{"formula": "AgHgSI", "sg": "Pmma", "xc": "r2SCAN+rVV10", "elastic constant C44 [GPa]": 2.4, "elastic constant C55 [GPa]": 11.9, "elastic constant C66 [GPa]": 12.2}
{"formula": "RbSrCdBr5", "sg": "C2/c", "xc": "r2SCAN+rVV10", "energy separation between the two highest valence bands [eV]": 0.02}
{"formula": "RbNaTeBr6", "sg": "P312", "xc": "r2SCAN+rVV10", "principal component of the electric field gradient at the rubidium site [×10²¹ V/m²]": -0.90, "EFG asymmetry parameter η at the Rb site": 0.00, "Rb NQCC (absolute value) [MHz]": 2.90, "highest pure quadrupole resonance frequency of rubidium [MHz]": 1.45, "principal component of the electric field gradient at the sodium site [×10²¹ V/m²]": 0.18, "EFG asymmetry parameter η at the Na site": 0.00}
{"formula": "Li2AgThCl8", "sg": "P-1", "xc": "r2SCAN+rVV10", "electron effective mass [m_e]": 9.20}
{"formula": "TaV5C3", "sg": "C2/m", "xc": "r²SCAN", "average interband contribution to Im(ε) in the 800–2500 nm range": 36}
{"formula": "PaCl4F", "sg": "I4/m", "xc": "r2SCAN + spin-orbit coupling", "spin splitting of the valence band [meV]": 0.00, "linear spin-splitting coefficient for holes [eV Å]": 0.00, "spin splitting Δ_CB [meV]": 0.00, "spin-splitting strength α in the conduction band [eV Å]": 0.00}
{"formula": "Rb2AuBr", "sg": "Cmcm", "xc": "r2SCAN+rVV10", "effective mass of electrons along the crystallographic a axis [m_e]": 0.31, "m_e* along c [m_e]": 0.52}
{"formula": "Ca3InSn2", "sg": "P4/mmm", "xc": "r²SCAN", "per-atom electron population of the occupied Sn(5p) states": 3.5, "DOS-weighted average of E − E_F over occupied Sn 5p states [eV]": -2.01}
{"formula": "LaMgNiSn2", "sg": "P4/nmm", "xc": "r²SCAN", "d_NN(Ni–Sn) [angstrom]": 2.52, "d_NN(Mg–Sn) [angstrom]": 2.93, "d_NN(La–Sn) [angstrom]": 3.39}
{"formula": "Sc6AuC4", "sg": "Cmcm", "xc": "r²SCAN", "ΔH_f [eV atom⁻¹]": -0.61}
{"formula": "Nb2MnRh9", "sg": "P4/mmm", "xc": "r²SCAN", "ΔH_f [eV atom⁻¹]": -0.46}
{"formula": "K2MnO4", "sg": "Pnma", "xc": "r2SCAN+U", "mean Bader charge on potassium atoms [e]": 0.88, "mean Bader charge on manganese atoms [e]": 1.99, "mean Bader charge on oxygen atoms [e]": -0.94}